Relaxed structures from a DFT study of interstitial Cu near the interface of amorphous Al2O3 on amorphous InGa3Zn2O8

They can include metastable forms and reference structures, such as a clean host or a free molecule. Learned potentials proposed many of the starting structures, and made any amorphous part.

A periodic cell (Al52CuGa30In10O158Zn20, charge +1), relaxed in r2SCAN:
271
Lattice="11 0 0 0 11 0 0 0 25.3497" pbc="T T T"
Ga 8.406 3.687 0.056
O 7.911 9.382 0.168
In 2.481 3.922 0.342
O 0.297 10.039 0.261
O 9.344 5.254 0.614
Zn 7.492 0.27 0.673
Zn 3.626 0.792 0.656
Ga 5.563 5.127 0.963
O 3.741 5.544 1.047
O 6.234 7.071 0.974
Ga 3.228 7.343 1.048
Ga 9.608 9.134 0.96
O 5.747 3.156 1.176
Cu 7.959 6.281 1.232
In 0.071 6.24 1.287
O 1.456 7.856 1.262
O 0.293 1.099 1.73
O 2.968 2.381 1.659
O 8.808 2.918 1.709
Zn 10.78 3.006 1.701
O 3.313 10.191 1.668
Zn 1.439 10.175 1.86
O 8.954 10.564 2.148
O 6.257 0.371 2.171
O 0.737 4.522 2.394
O 9.864 7.775 2.373
Ga 6.025 2.11 2.626
O 4.036 7.865 2.653
O 5.957 5.373 2.847
Ga 10.227 0.464 3.146
Zn 8.366 3.955 3.229
Ga 5.7 7.204 3.171
Ga 2.789 2.078 3.435
O 7.275 8.07 3.384
Ga 3.845 9.906 3.394
In 7.241 10.109 3.534
O 0.394 9.965 3.57
O 4.624 2.514 3.872
O 1.08 6.777 3.882
Ga 10.941 8.189 3.861
O 2.795 0.382 4.028
O 7.226 2.494 3.979
Zn 4.743 4.537 3.999
Ga 1.271 4.846 4.123
Zn 8.599 6.963 4.082
O 10.006 1.884 4.298
Zn 2.95 7.143 4.311
O 5.364 9.899 4.417
O 1.736 2.965 4.603
O 8.653 5.183 4.594
O 3.098 5.198 4.732
O 5.041 7.244 5.045
O 2.929 8.973 4.95
O 8.658 10.727 4.95
Zn 1.616 10.439 5.14
Ga 8.321 1.582 5.21
O 9.874 7.939 5.382
Ga 5.457 2.418 5.581
O 5.848 4.229 5.711
Zn 10.717 2.913 5.845
O 0.513 4.713 5.852
Ga 4.587 8.895 5.926
O 6.665 1.158 6.136
Zn 4.765 5.923 6.375
In 7.725 4.84 6.521
O 8.794 2.823 6.564
In 2.433 3.843 6.56
Zn 10.719 6.318 6.619
O 0.509 10.245 6.65
O 4.009 2.394 6.748
In 9.135 9.574 6.671
O 4.514 10.463 6.989
O 7.086 9.166 7.175
O 1.372 7.045 7.365
Ga 6.296 10.803 7.371
O 0.942 2.431 7.454
O 9.19 5.797 7.572
O 6.248 6.091 7.626
O 3.647 5.093 7.748
Ga 0.875 8.711 7.749
Zn 1.445 0.542 7.802
O 4.177 8.066 7.755
O 8.888 0.193 8.137
O 10.111 8.679 8.348
Ga 4.441 1.907 8.46
In 8.043 2.146 8.506
O 6.119 1.139 8.713
Zn 2.878 6.707 8.694
Ga 3.837 9.798 8.665
O 7.118 4.013 8.772
In 6.164 7.849 8.78
O 3.14 0.737 8.911
Ga 5.384 4.848 8.877
O 1.985 9.582 8.861
Ga 0.361 2.739 9.22
Zn 8.824 5.093 9.316
O 9.631 3.213 9.556
O 5.465 9.698 9.621
O 0.247 0.883 9.736
O 4.526 3.296 9.665
O 1.616 3.953 9.817
Ga 9.497 7.874 9.865
Ga 9.583 10.957 9.859
O 4.85 6.301 9.956
O 7.767 7.326 9.976
Zn 1.922 0.069 10.391
O 10.038 6.225 10.452
Zn 6.27 0.221 10.576
O 8.186 1.017 10.589
O 2.061 6.944 10.565
Ga 3.091 3.341 10.818
O 9.828 9.444 10.938
In 0.759 5.39 11.2
O 3.007 9.791 11.288
O 2.458 1.75 11.516
In 9.163 2.592 11.704
Zn 7.88 6.319 11.733
Ga 4.471 6.349 11.766
Ga 2.204 8.28 11.862
O 3.534 4.673 12.032
O 5.304 1.011 12.06
O -0.001 3.534 12.063
O 8.163 4.439 12.107
O 6.104 6.886 12.414
Zn 3.675 0.133 12.534
O 10.289 1.034 12.791
Ga 1.066 1.534 12.775
Ga 9.874 9.095 12.811
O 3.5 7.459 12.948
O 8.518 7.838 12.954
O 0.646 8.326 12.972
O 0.696 5.638 13.296
Ga 6.183 1.851 13.402
O 1.955 0.029 13.478
Ga 6.758 8.233 13.535
O 8.03 2.1 13.621
O 5.979 3.661 13.67
Al 0.16 4.062 13.842
Zn 4.096 4.116 13.761
Al 7.817 4.089 13.815
O 6.577 10.028 13.77
O 1.371 2.776 14.034
Al 0.732 7.067 14.262
O 9.721 10.013 14.405
Ga 9.449 0.929 14.57
O 9.533 4.032 14.574
O 7.499 5.597 14.788
Al 3.761 7.498 14.793
O 4.213 5.698 14.998
O 5.529 1.35 15.114
O 5.784 7.607 15.085
O 3.394 9.299 15.069
Al 2.013 10.456 15.123
O 2.114 6.824 15.27
O 10.352 7.272 15.302
Al 6.493 10.834 15.308
O 3.31 3.427 15.509
Al 5.883 5.781 15.623
Al 8.799 6.475 15.708
Al 1.502 2.502 15.809
Al 2.546 5.137 15.847
O 8.091 0.351 15.909
O 10.56 1.905 15.863
O 0.835 4.294 15.86
Al 9.968 8.983 15.9
O 2.308 0.934 16.03
O 0.691 9.638 16.037
O 8.296 8.202 16.075
Al 4.819 2.692 16.154
Al 9.862 3.571 16.371
O 5.852 4.118 16.485
O 5.769 9.801 16.515
Al 6.622 8.207 16.724
Al 4.1 9.353 16.713
O 8.163 2.867 16.938
O 9.053 5.186 16.93
O 4.116 7.642 17.003
O 6.739 6.364 17.182
Al 7.384 4.415 17.356
Al 8.056 1.207 17.467
O 4.367 1.92 17.635
O 2.649 5.306 17.593
O 2.945 10.173 17.639
O 1.622 2.568 17.757
Al 1.185 9.603 17.776
Al 2.741 1.003 17.893
Al 2.953 6.976 18.143
O 10.399 3.473 18.211
O 10.287 9.109 18.158
O 6.623 0.625 18.331
O 1.484 7.942 18.259
Al 1.301 4.334 18.354
O 6.953 8.546 18.446
O 9.45 0.819 18.49
Al 0.013 1.808 18.545
O 0.993 0.215 18.577
O 0.224 5.714 18.664
Al 7.348 6.848 18.918
Al 9.56 5.05 18.983
Al 10.846 7.432 19.007
O 7.606 4.739 19.09
O 9.086 6.849 19.106
Al 5.184 1.545 19.176
Al 6.474 10.062 19.355
Al 9.548 10.253 19.363
O 3.458 0.916 19.656
O 4.838 9.33 19.669
O 3.589 6.795 19.759
O 5.974 2.905 20.112
O 2.039 4.229 20.055
O 6.079 6.447 20.09
O 8.042 10.065 20.238
O 0.579 1.912 20.255
Al 1.117 0.153 20.468
Al 6.22 4.697 20.487
O 5.748 0.434 20.602
O 2.221 9.718 20.612
O 0.254 7.479 20.741
Al 5.014 7.823 20.654
Al 3.896 10.47 20.679
O 9.845 4.716 20.754
Al 3.06 5.503 20.805
O 10.551 10.35 20.776
Al 1.447 3.03 21.249
Al 6.576 1.774 21.433
O 4.499 4.671 21.443
Al 0.202 5.78 21.591
Al 1.832 8.139 21.565
O 6.345 8.541 21.688
O 8.282 2.201 21.809
O 1.95 6.269 21.912
O 3.719 8.141 21.93
Al 7.722 9.524 21.902
Al 8.835 3.947 21.984
O 7.263 4.827 21.993
O 2.85 2.42 22.191
O 1.145 0.404 22.267
O 0.648 4.032 22.405
O 4.022 10.889 22.521
Al 4.236 3.399 22.647
Al 10.747 10.195 22.583
O 9.238 9.033 22.702
O 5.723 2.45 22.827
O 7.192 0.046 22.866
Al 2.605 0.844 23.039
O 10.219 6.002 23.058
O 0.931 8.856 23.065
Al 8.533 1.339 23.388
Al 6.712 5.723 23.436
Al 4.292 7.906 23.547
Al 9.463 7.476 23.574
Al 5.484 10.749 23.556
O 9.289 3.607 23.7
O 5.196 6.453 23.73
O 10.047 0.518 23.811
O 7.768 7.07 23.949
Al 10.965 4.337 24.003
O 5.464 9.112 24.252
O 4.112 3.486 24.402
O 2.135 0.788 24.704
Al 5.767 2.605 24.731
O 2.95 8.064 24.688
O 7.627 1.889 24.837
O 6.721 4.465 24.758
Al 1.123 8.508 24.833
O 5.22 0.864 24.898
O 1.1 5.313 25.003
Al 6.757 8.15 24.993
O 0.382 2.82 25.094
O 10.363 7.821 25.059
Al 0.392 0.952 25.163

A periodic cell (Al52CuGa30In10O158Zn20, charge +2, net moment 1 μB), relaxed in r2SCAN:
271
Lattice="11 0 0 0 11 0 0 0 25.3497" pbc="T T T"
Ga 8.397 3.882 0.117
O 7.839 9.343 0.146
O 0.315 10.038 0.241
In 2.5 3.912 0.35
Zn 7.27 0.222 0.567
Zn 3.64 0.755 0.657
Ga 9.595 9.233 0.834
O 8.98 5.559 0.929
Ga 5.595 5.176 0.974
O 3.753 5.54 1.026
O 6.337 7.006 0.95
Ga 3.195 7.312 1.053
O 5.778 3.192 1.191
In 10.982 6.234 1.253
O 1.423 7.837 1.268
O 0.296 1.089 1.713
O 2.982 2.354 1.656
Zn 10.844 2.979 1.688
O 8.901 3.067 1.692
O 3.308 10.166 1.691
Cu 8.075 6.961 1.807
Zn 1.436 9.998 1.863
O 8.94 10.562 2.119
O 6.212 0.37 2.192
O 9.789 7.835 2.268
O 0.729 4.541 2.373
Ga 6.037 2.126 2.628
O 3.985 7.813 2.682
O 5.94 5.385 2.873
Ga 10.232 0.444 3.117
Zn 8.353 4.057 3.216
Ga 5.609 7.178 3.294
O 7.297 7.966 3.318
Ga 2.788 2.043 3.428
Ga 3.854 9.908 3.413
In 7.258 10.093 3.482
O 0.359 9.903 3.554
O 4.62 2.499 3.869
O 7.279 2.53 3.917
O 0.918 6.769 3.907
Ga 10.751 8.161 3.85
Zn 4.706 4.514 3.997
O 2.807 0.361 4.074
Ga 1.234 4.832 4.121
O 10.029 1.838 4.307
Zn 2.784 7.162 4.294
O 5.402 9.775 4.376
O 1.765 2.978 4.586
O 8.5 5.212 4.673
O 3.065 5.263 4.694
Zn 8.3 7.04 4.7
O 8.628 10.714 4.932
O 2.945 8.94 4.961
O 5.169 7.224 5.135
Zn 1.584 10.384 5.121
Ga 8.296 1.578 5.162
O 9.772 8.017 5.428
Ga 5.377 2.379 5.601
O 5.781 4.181 5.729
Zn 10.7 2.848 5.871
O 0.486 4.661 5.858
O 6.617 1.121 6.048
Ga 4.584 8.85 5.954
Zn 4.724 5.877 6.388
O 8.769 2.764 6.569
In 2.4 3.813 6.579
In 7.664 4.724 6.598
O 0.486 10.223 6.64
In 9.161 9.665 6.721
O 3.952 2.351 6.774
Zn 10.747 6.215 6.761
O 4.501 10.437 6.969
O 7.106 9.173 7.173
Ga 6.277 10.798 7.33
O 1.38 7.031 7.354
O 0.93 2.393 7.47
O 9.14 5.777 7.566
O 6.22 6.066 7.639
Zn 1.453 0.508 7.822
O 3.609 5.072 7.757
O 4.172 8.054 7.777
Ga 0.862 8.691 7.753
O 8.939 0.208 8.187
O 10.111 8.654 8.358
Ga 4.448 1.902 8.486
In 8.062 2.127 8.55
O 6.133 1.131 8.675
Zn 2.885 6.697 8.72
Ga 3.84 9.795 8.68
O 7.116 3.994 8.767
In 6.175 7.839 8.785
O 1.974 9.607 8.825
O 3.169 0.716 8.936
Ga 5.377 4.843 8.903
Ga 0.369 2.733 9.246
Zn 8.819 5.11 9.346
O 9.639 3.224 9.566
O 5.483 9.694 9.61
O 4.538 3.294 9.679
O 0.263 0.89 9.781
O 1.627 3.957 9.812
Ga 9.503 7.881 9.893
Ga 9.604 10.97 9.921
O 4.845 6.3 9.966
O 7.779 7.294 9.971
Zn 1.939 0.081 10.413
O 10.064 6.228 10.442
Zn 6.279 0.209 10.573
O 8.188 1.03 10.607
O 2.057 6.958 10.56
Ga 3.096 3.352 10.83
O 9.831 9.444 10.964
In 0.773 5.396 11.212
O 3.032 9.784 11.263
O 2.475 1.76 11.519
In 9.182 2.605 11.728
Zn 7.888 6.327 11.758
Ga 4.484 6.359 11.781
Ga 2.213 8.288 11.865
O 5.321 1.015 12.049
O 3.539 4.686 12.036
O 0.022 3.54 12.069
O 8.179 4.45 12.11
O 6.116 6.909 12.413
Zn 3.7 0.126 12.528
O 10.305 1.034 12.795
Ga 1.082 1.54 12.778
Ga 9.892 9.101 12.844
O 3.51 7.472 12.948
O 8.534 7.844 12.965
O 0.663 8.336 12.979
O 0.712 5.652 13.303
Ga 6.199 1.859 13.392
O 1.978 0.028 13.46
Ga 6.775 8.251 13.542
O 8.046 2.111 13.623
O 5.995 3.67 13.658
Zn 4.114 4.123 13.762
Al 7.832 4.096 13.821
O 6.598 10.047 13.763
Al 0.186 4.073 13.857
O 1.393 2.78 14.034
Al 0.752 7.08 14.272
O 9.745 10.022 14.432
Ga 9.47 0.936 14.582
O 9.552 4.037 14.575
O 7.519 5.608 14.789
Al 3.782 7.512 14.794
O 4.234 5.712 14.991
O 5.545 1.364 15.106
O 5.805 7.623 15.084
O 3.426 9.317 15.06
Al 2.042 10.467 15.11
O 2.138 6.84 15.274
O 10.378 7.286 15.317
Al 6.514 10.852 15.303
O 3.331 3.441 15.509
Al 5.901 5.797 15.622
Al 8.821 6.491 15.705
Al 1.532 2.513 15.806
O 0.858 4.308 15.849
Al 2.569 5.152 15.842
O 8.106 0.374 15.909
O 10.584 1.915 15.874
Al 9.998 8.994 15.939
O 2.342 0.943 16.022
O 0.734 9.643 16.027
O 8.316 8.212 16.075
Al 4.843 2.708 16.15
Al 9.882 3.585 16.371
O 5.874 4.134 16.479
O 5.799 9.819 16.514
Al 6.645 8.223 16.723
Al 4.13 9.371 16.703
O 8.185 2.888 16.942
O 9.078 5.203 16.931
O 4.14 7.66 16.997
O 6.755 6.379 17.184
Al 7.404 4.437 17.351
Al 8.076 1.228 17.464
O 4.398 1.944 17.638
O 2.67 5.322 17.588
O 2.987 10.19 17.645
O 1.651 2.58 17.745
Al 1.229 9.618 17.759
Al 2.776 1.019 17.884
Al 2.981 6.99 18.137
O 10.299 9.122 18.113
O 10.428 3.489 18.206
O 6.646 0.649 18.334
O 1.508 7.956 18.254
Al 1.333 4.341 18.352
O 6.974 8.565 18.446
O 9.47 0.829 18.481
Al 0.036 1.816 18.517
O 1.019 0.223 18.559
O 0.259 5.718 18.701
Al 7.375 6.867 18.913
Al 9.581 5.06 18.982
Al 10.87 7.446 18.987
O 7.624 4.765 19.087
O 9.115 6.866 19.092
Al 5.216 1.574 19.182
Al 6.5 10.088 19.345
Al 9.567 10.259 19.341
O 3.489 0.943 19.655
O 4.872 9.356 19.685
O 3.63 6.807 19.752
O 2.102 4.224 20.041
O 6.007 2.937 20.127
O 6.122 6.478 20.113
O 0.607 1.92 20.227
O 8.064 10.075 20.233
Al 1.137 0.165 20.446
Al 6.265 4.725 20.488
O 5.791 0.471 20.615
O 2.252 9.739 20.608
O 0.273 7.515 20.72
Al 5.041 7.846 20.662
O 10.577 10.356 20.749
Al 3.92 10.5 20.67
O 9.845 4.737 20.757
Al 3.098 5.514 20.797
Al 1.488 3.025 21.216
Al 6.621 1.817 21.444
O 4.537 4.712 21.489
Al 0.22 5.804 21.539
Al 1.847 8.153 21.541
O 6.347 8.574 21.73
O 8.322 2.248 21.903
O 1.962 6.272 21.881
O 3.727 8.132 21.933
Al 7.739 9.544 21.895
Al 8.879 3.997 22.044
O 7.284 4.836 22.006
O 2.874 2.428 22.189
O 1.15 0.43 22.25
O 0.657 4.014 22.36
O 4.034 10.905 22.512
Al 4.259 3.4 22.65
Al 10.767 10.216 22.558
O 9.262 9.068 22.686
O 5.74 2.448 22.841
O 7.216 0.052 22.885
Al 2.613 0.85 23.026
O 10.289 6.041 23.021
O 0.951 8.874 23.043
Al 8.523 1.309 23.444
Al 6.742 5.742 23.431
Al 9.499 7.494 23.515
Al 5.495 10.777 23.533
Al 4.279 7.975 23.559
O 10.067 0.525 23.829
O 9.316 3.788 23.81
O 5.313 6.617 23.84
O 7.83 7.063 23.89
Al 0.052 4.313 23.962
O 5.432 9.171 24.277
O 4.131 3.494 24.406
O 2.172 0.748 24.695
Al 5.811 2.636 24.744
O 2.93 8.051 24.697
O 6.709 4.509 24.767
Al 1.117 8.495 24.8
O 5.277 0.865 24.926
O 7.642 1.933 24.862
Al 6.701 8.061 24.881
O 1.065 5.317 25.031
O 10.365 7.838 25.019
O 0.479 2.813 25.06
Al 0.434 0.941 25.161

A periodic cell (Al52CuGa30In10O158Zn20, charge +2, net moment 1 μB), relaxed in r2SCAN:
271
Lattice="11 0 0 0 11 0 0 0 25.3497" pbc="T T T"
Cu 8.568 6.323 0.031
Ga 8.265 3.572 0.208
O 7.854 9.449 0.22
O 0.221 9.854 0.246
In 2.544 3.939 0.478
Zn 3.536 0.618 0.69
Zn 7.582 0.341 0.777
O 5.66 7.324 0.766
Ga 5.588 5.374 0.97
Ga 3.465 7.446 1.003
Ga 9.549 9.11 0.992
O 5.95 3.233 1.078
O 3.73 5.549 1.09
O 1.521 7.769 1.171
O 9.172 5.373 1.463
In 0.209 6.177 1.536
O 9.009 2.734 1.635
O 3.063 2.281 1.657
Zn 10.969 2.808 1.715
O 3.273 9.999 1.667
O 0.363 0.896 1.767
Zn 1.382 9.896 1.908
O 6.258 0.404 2.192
O 8.966 10.579 2.16
O 0.951 4.327 2.365
O 9.899 7.843 2.386
Ga 6.067 2.167 2.589
O 6.03 5.547 2.803
O 3.935 7.797 2.798
Zn 8.418 6.493 3.049
O 7.293 8.04 3.147
Ga 10.251 0.378 3.243
Zn 8.764 3.689 3.293
Ga 5.649 7.331 3.366
Ga 3.825 9.796 3.414
Ga 2.883 2.019 3.457
In 7.264 10.068 3.526
O 0.395 9.866 3.64
O 0.929 6.652 3.742
O 4.687 2.585 3.833
O 7.313 2.501 3.903
O 2.879 0.315 4.039
Zn 4.825 4.626 3.953
Ga 10.777 8.109 4.009
Ga 1.342 4.716 4.138
O 10.03 1.941 4.266
Zn 2.782 7.107 4.329
O 8.768 5.203 4.412
O 5.393 9.71 4.361
O 1.837 2.893 4.643
O 3.128 5.217 4.685
O 8.747 10.729 4.89
O 2.918 8.893 5.02
Ga 8.312 1.564 5.196
O 5.149 7.208 5.172
Zn 1.652 10.408 5.162
Ga 5.486 2.45 5.565
O 5.918 4.253 5.642
O 10.07 7.986 5.655
O 0.559 4.679 5.848
Zn 10.684 2.915 5.947
O 6.636 1.089 6.003
Ga 4.582 8.831 5.983
In 7.808 4.966 6.316
Zn 4.8 5.858 6.435
O 8.743 2.846 6.52
In 2.447 3.817 6.62
Zn 10.774 6.308 6.644
O 4.067 2.413 6.747
In 9.176 9.6 6.705
O 0.56 10.293 6.682
O 4.524 10.439 6.968
O 7.129 9.184 7.173
Ga 6.304 10.805 7.343
O 1.401 7.05 7.424
O 0.95 2.437 7.481
O 9.241 5.698 7.536
O 6.326 6.031 7.647
Zn 1.483 0.553 7.838
O 3.661 5.077 7.768
O 4.226 8.05 7.789
Ga 0.885 8.727 7.759
O 8.927 0.259 8.089
Ga 4.476 1.92 8.469
In 8.068 2.196 8.513
O 10.15 8.81 8.46
O 6.16 1.161 8.649
Zn 2.919 6.707 8.718
Ga 3.869 9.8 8.68
In 6.211 7.838 8.774
O 3.182 0.744 8.921
O 2.028 9.575 8.874
O 7.153 4.004 9.018
Ga 5.473 4.837 8.955
Ga 0.388 2.742 9.268
Zn 8.809 5.122 9.313
O 9.66 3.213 9.547
O 5.515 9.716 9.597
O 0.282 0.876 9.745
O 4.547 3.294 9.678
O 1.658 3.969 9.797
Ga 9.62 10.933 9.809
Ga 9.535 7.9 9.924
O 4.876 6.308 9.956
O 7.811 7.307 9.968
Zn 1.952 0.075 10.411
O 10.101 6.233 10.395
Zn 6.313 0.228 10.563
O 8.214 0.995 10.558
O 2.138 6.964 10.6
Ga 3.115 3.354 10.823
O 9.822 9.472 10.987
In 0.811 5.424 11.168
O 3.041 9.807 11.309
O 2.465 1.781 11.535
In 9.142 2.583 11.673
Zn 7.864 6.32 11.744
Ga 4.451 6.379 11.761
Ga 2.217 8.312 11.898
O 5.326 1.033 12.033
O 0.009 3.532 11.967
O 3.522 4.698 12.033
O 8.22 4.461 12.13
O 6.095 6.909 12.399
Zn 3.704 0.16 12.542
O 10.3 1.091 12.823
Ga 1.082 1.578 12.804
Ga 9.869 9.107 12.845
O 3.502 7.475 12.973
O 8.516 7.841 12.963
O 0.653 8.343 12.993
O 0.65 5.652 13.281
Ga 6.178 1.879 13.389
O 1.975 0.077 13.479
Ga 6.75 8.248 13.528
O 8.026 2.125 13.614
O 5.98 3.69 13.641
Al 0.07 4.066 13.686
Zn 4.097 4.143 13.761
Al 7.82 4.095 13.818
O 6.563 10.042 13.755
O 1.294 2.862 14.072
Al 0.722 7.069 14.272
O 9.716 10.031 14.427
Ga 9.45 0.947 14.581
O 9.553 4.047 14.582
O 7.503 5.605 14.782
Al 3.754 7.506 14.811
O 4.211 5.709 15.009
O 5.512 1.367 15.096
O 5.775 7.618 15.075
O 3.38 9.314 15.069
Al 2.013 10.483 15.115
O 2.105 6.805 15.276
O 10.351 7.29 15.32
Al 6.483 10.853 15.291
O 3.3 3.435 15.498
Al 5.883 5.787 15.607
Al 8.793 6.495 15.706
Al 1.468 2.517 15.839
O 8.074 0.376 15.897
O 10.555 1.91 15.888
Al 2.567 5.136 15.879
Al 9.963 9.002 15.934
O 2.309 0.959 16.028
O 0.7 9.662 16.022
O 0.865 4.289 16.119
O 8.28 8.215 16.068
Al 4.806 2.7 16.152
Al 9.874 3.587 16.38
O 5.846 4.122 16.463
O 5.762 9.822 16.504
Al 6.603 8.215 16.703
Al 4.092 9.383 16.704
O 8.156 2.889 16.924
O 9.04 5.2 16.928
O 4.104 7.673 17.002
O 6.72 6.371 17.167
Al 7.368 4.429 17.34
Al 8.043 1.234 17.45
O 2.698 5.318 17.626
O 4.366 1.957 17.654
Al 1.195 9.63 17.749
O 2.953 10.207 17.651
O 1.612 2.534 17.803
Al 2.745 1.034 17.901
Al 2.938 6.997 18.133
O 10.246 9.119 18.081
O 10.373 3.472 18.219
Al 1.236 4.352 18.217
O 1.469 7.969 18.231
O 6.601 0.656 18.307
O 6.906 8.548 18.431
O 9.426 0.829 18.479
O 0.961 0.203 18.586
Al 10.996 1.814 18.55
O 0.19 5.745 18.595
Al 9.537 5.062 18.946
Al 7.319 6.849 18.9
Al 10.815 7.448 18.932
O 7.579 4.774 19.075
O 9.059 6.874 19.094
Al 5.194 1.58 19.197
Al 6.444 10.091 19.291
Al 9.521 10.252 19.314
O 3.457 0.946 19.669
O 4.82 9.365 19.67
O 3.531 6.823 19.773
O 1.92 4.253 20.048
O 6.014 2.934 20.139
O 6.043 6.452 20.082
O 8.004 10.073 20.182
O 0.533 1.887 20.278
Al 1.065 0.144 20.453
Al 6.237 4.716 20.492
O 5.787 0.483 20.613
Al 4.969 7.827 20.618
O 2.173 9.723 20.607
O 9.841 4.7 20.685
O 0.242 7.508 20.667
O 10.507 10.337 20.746
Al 3.842 10.483 20.652
Al 2.998 5.484 20.769
Al 1.348 3.062 21.239
O 4.439 4.638 21.399
Al 6.617 1.841 21.462
Al 0.113 5.818 21.496
Al 1.794 8.112 21.498
O 6.308 8.511 21.679
Al 7.621 9.583 21.828
O 1.864 6.232 21.904
O 3.652 8.164 21.887
O 8.307 2.338 21.989
O 7.268 4.872 22.044
Al 8.96 4.165 22.148
O 1.087 0.355 22.277
O 2.728 2.478 22.281
O 0.434 3.97 22.431
O 3.96 10.944 22.458
Al 10.686 10.22 22.551
Al 4.183 3.425 22.655
O 9.139 9.187 22.651
O 7.138 0.09 22.835
O 9.887 6.1 22.762
O 5.67 2.454 22.86
Al 2.538 0.839 23.04
O 0.717 8.714 23.079
Al 8.475 1.271 23.411
Al 6.694 5.869 23.373
Al 9.508 7.651 23.371
O 5.101 6.385 23.549
Al 4.283 7.898 23.466
Al 5.408 10.799 23.475
O 10.002 0.489 23.868
O 9.296 3.841 23.991
O 7.71 7.268 23.956
Al 0.075 3.999 24.129
O 5.406 9.168 24.117
O 4.119 3.506 24.437
O 2.962 8.062 24.618
O 2.11 0.53 24.694
O 7.543 1.899 24.822
Al 5.621 2.467 24.751
Al 1.174 8.42 24.814
O 5.106 0.792 24.899
O 7.03 4.998 25.017
Al 6.62 8.333 25.048
O 0.516 2.588 25.109
O 0.954 5.18 25.098
O 10.081 7.629 25.085
Al 0.398 0.748 25.207
